First-principles data

1. Sn<sub>4</sub>Ni<sub>3</sub> (C2/m), (001) face, 10.0 Å film: GGA-PBEsol work function φ 4.36 eV
2. NbSe<sub>2</sub> (P6<sub>3</sub>/mmc), two-dimensional (2D) nanosheet, 5 layers: PBE+D3(BJ) cleavage energy E<sub>cl</sub> 0.66 J m-2
3. HgZn<sub>2</sub>SeTe<sub>2</sub> (P3m1): PBE0 calculated largest eigenvalue gap in the neighborhood of the Fermi level 1.312 eV, calculated ε(lowest unoccupied) − ε(highest occupied) 1.312 eV
4. SnMgAs<sub>2</sub> (R3m): GGA-PBEsol (remark: doubtful) D(E) averaged from about 0.2 eV below to about 0.2 eV above E<sub>F</sub> 0.073 states/eV per atom
5. α-Al, neutral interstitial O atom, 27-atom cell: GGA-PBE D(E) averaged from about 0.4 eV below to about 0.4 eV above E<sub>F</sub> 0.387 states/eV per atom
6. B2NP (R3m), (11-20) surface, 5.8 Å film: GGA-PBE IP 5.38 eV
7. CaSr<sub>2</sub>F<sub>6</sub> (P-3m1), (11-20) face, 7.9 Å film: HSE calculated bandgap energy 7.21 eV
8. ordered CdI<sub>1.5</sub>Cl<sub>0.5</sub> (R-3m), two-dimensional (2D) nanosheet, 3 layers: MS2 E<sub>vac</sub> − E<sub>CBM</sub> 4.16 eV
9. 4H-SiC, (10-10) face, 5.3 Å film, hydrogen-capped: GGA-PBE calculated lowest direct band-gap energy E<sub>dir</sub> 3.465 eV; vs observed: bulk SiC (3C, F-43m): smallest direct gap = 6.0 eV (298 K)
10. trigonal Se (P3121), neutral Se vacancy, under +3% of biaxial strain in the (0001) plane, 27-atom cell: rev-vdW-DF2 calculated largest eigenvalue gap in the neighborhood of the Fermi level 0.402 eV, calculated ε(lowest unoccupied) − ε(highest occupied) 0.156 eV; vs observed: undoped Se (hexagonal, P3121): band gap = 1.74 eV (300 K, direct)
11. InHf<sub>2</sub>N<sub>3</sub> (Immm): r²SCAN (remark: doubtful: it includes the strain energy of another functional's geometry) E<sub>f</sub> -1.12 eV per atom
12. CuAuO<sub>4</sub>F<sub>2</sub> (C2): PBE+D3 hole effective mass (harmonic mean over directions) 2.253 m₀
13. InZnScO<sub>4</sub> (R3m), neutral Zn self-interstitial, 28-atom cell, from the pure elements: AM05 (remark: doubtful: it includes the strain energy of another functional's geometry) energy of formation 3.34 eV
14. RuO<sub>2</sub> (I4<sub>1</sub>/amd), (110) face, 6.7 Å film: PW91 D(E) averaged from about 0.2 eV below to about 0.2 eV above E<sub>F</sub> 0.902 states/eV per atom
15. WSSe (R3m), two-dimensional (2D) nanosheet, 2 layers: PBE+rVV10L (remark: doubtful) IP 4.40 eV
16. zinc-blende GaSb (F-43m), (110) surface, 8.8 Å film: revPBE E<sub>vac</sub> − E<sub>CBM</sub> 3.90 eV; vs observed: electron affinity = 4.06 eV (single crystal, (110) face, photoelectric threshold minus gap)
17. Zn<sub>4</sub>ScNaN<sub>4</sub> (P2/m): GGA-PBE hole effective mass (harmonic mean over directions) 0.341 m₀
18. ordered ZnTe<sub>0.25</sub>S<sub>0.75</sub> (P-43m): GGA-PBE (remark: doubtful) static k value 10.5
19. Al<sub>3</sub>PAsSb (Cm), (010) face, 4.1 Å film: GGA-PBEsol E<sub>vac</sub> − E<sub>CBM</sub> 3.82 eV
20. Sb4As3Br3 (P-1), neutral As vacancy (6-fold site), 40-atom cell, from the pure elements: PBE+D3(BJ) energy of formation 0.19 eV
21. HfTaN2 (P-6m2), (11-20) surface, 7.6 Å film: GGA-PBE E<sub>surf</sub> 2.34 J m-2
22. Mo<sub>5</sub>Nb (Cmmm): GGA-PBE D(E) averaged from about 0.2 eV below to about 0.2 eV above E<sub>F</sub> 0.549 states/eV per atom
23. Co3NiAl4 (Im-3m), Mn substituting for Ni, 1 in 4: r²SCAN D(E) averaged from about 0.4 eV below to about 0.4 eV above E<sub>F</sub> 0.406 states/eV per atom, spin polarization around the Fermi energy 20.59 %, net spin magnetic moment per cell 10.37 μ_B, largest local spin magnetic moment μ<sub>spin</sub> 2.983 μ_B
24. BaFI, two-dimensional (2D) nanosheet: MACE-MPA-0 (machine-learned potential) mean in-plane stiffness (2D Young's modulus) 30.33 N/m
25. Mg<sub>6</sub>Te<sub>5</sub>Se (P31m): r²SCAN+D3(BJ) energy relative to the composition-weighted average of MgTe and MgSe in their P63mc forms 6.278 meV/atom
26. AlB2-type LuB<sub>2</sub>, (11-20) face, 6.4 Å film: MACE-MPA-0 (machine-learned potential) E<sub>surf</sub> 2.46 J m-2
27. CsHg2 (Fd-3m): r²SCAN a 9.534 Å
28. SnPd (Pnma), (001) face, 12.6 Å film: r²SCAN work function φ 4.29 eV
29. IrCo (P63/mmc), (10-10) surface, 6.9 Å film: GGA-PBE (remark: not the ground state; doubtful) D(E) averaged from about 0.2 eV below to about 0.2 eV above E<sub>F</sub> 1.572 states/eV per atom
30. TaS<sub>2</sub> (R-3m): LDA+SOC D(E) averaged from about 0.2 eV below to about 0.2 eV above E<sub>F</sub> 0.508 states/eV per atom, mean Fermi speed 5.118 10⁵ m/s
31. CoFe, (110) film, about 10 Å thick, with Hf for the outermost Fe: GGA-PBE work function φ 3.77 eV
32. ordered Si<sub>1.5</sub>Sn<sub>0.5</sub>C (P3m1): r²SCAN D(E) averaged from about 0.2 eV below to about 0.2 eV above E<sub>F</sub> 0.045 states/eV per atom